First-principles data

Compound; Symmetry; System; Functional; Remark; Result
CuTe2Y; P3m1; interstitial hydrogen; r2SCAN+rVV10 with HSE06 band edges; -; "transition level above valence band (+1/-1) 0.27 eV; transition level below conduction band (+1/-1) 0.86 eV"
Ag3S2SbSe2; C2; nitrogen on the sulfur site; DD-RSH-CAM; further charges may be stable; "transition level above valence band (+1/-1) 0.44 eV; transition level below conduction band (+1/-1) 0.82 eV"
stibioclaudetite (SbAsO3); P21/c; interstitial As; DD-RSH-CAM; further charges may be stable; "transition level above valence band (+3/0) 2.29 eV; transition level below conduction band (+3/0) 3.09 eV; transition level above valence band (0/-1) 3.94 eV; transition level below conduction band (0/-1) 1.44 eV"
fergusonite YNbO4; C2/c; O vacancy, site 8f at 0.25 0.47 0.2; HSE06; -; "transition level above valence band (+2/+1) 3.29 eV; transition level below conduction band (+2/+1) 1.95 eV; transition level above valence band (+1/0) 3.89 eV; transition level below conduction band (+1/0) 1.35 eV; transition level above valence band (0/-1) 4.74 eV; transition level below conduction band (0/-1) 0.50 eV"
BaCuSe3Y; Cmcm; selenium vacancy, crystallographic site 8f, atomic coordinates (0, 0.36, 0.56); HSE06; further charges may be stable; "transition level above valence band (+2/+1) 1.00 eV; transition level below conduction band (+2/+1) 0.78 eV; transition level above valence band (+1/0) 1.28 eV; transition level below conduction band (+1/0) 0.50 eV"
Ba2GaTe5Y; Cmc2_1; potassium on the barium site, 4a position with (x, y, z) = (0, 0.13, 0.36); HSE06; further charges may be stable; "transition level above valence band (+1/-1) 0.07 eV; transition level below conduction band (+1/-1) 1.01 eV"
zinc-blende GeSi; -; tantalum on the silicon site; r2SCAN with HSE06 band edges; further charges may be stable; "transition level above valence band (0/-1) 0.72 eV; transition level below conduction band (0/-1) 0.38 eV"
AlCaFO4Si; C2/c; phosphorus on the silicon site; DD-RSH-CAM; -; "transition level above valence band (+1/-1) 8.03 eV; transition level below conduction band (+1/-1) 1.59 eV"
IrPTe; Pbca; interstitial hydrogen; DD-RSH-CAM; -; "transition level above valence band (+1/-1) 0.92 eV; transition level below conduction band (+1/-1) 0.42 eV"
B3Ca4KO9; Ama2; beryllium on the boron site, crystallographic site 4b, atomic coordinates (0.25, 0.33, 0.82); r2SCAN with HSE06 band edges; -; "transition level above valence band (+1/0) 0.91 eV; transition level below conduction band (+1/0) 5.57 eV; transition level above valence band (0/-1) 0.95 eV; transition level below conduction band (0/-1) 5.54 eV"
c-BN; -; beryllium on the boron site next to beryllium on the boron site; r²SCAN; -; transition level above valence band (-1/-2) 1.02 eV
Ba2OSe; Pmn2_1; interstitial hydrogen; r2SCAN+rVV10 with HSE06 band edges; -; "transition level above valence band (+1/-1) 2.08 eV; transition level below conduction band (+1/-1) 0.82 eV"